Computed values

compound  symmetry  theory  formation energy from the elements [eV per atom]
Sr3CaCr4O12  Pm  PBE+U  -2.59
monoclinic CuZn$_{3}$O$_{4}$  Cm  GGA-PBE  -1.15
ZrHfSi2  P21/m  GGA-PBEsol  -0.96
InAl2Bi3  P3m1  BLYP+D3  -0.15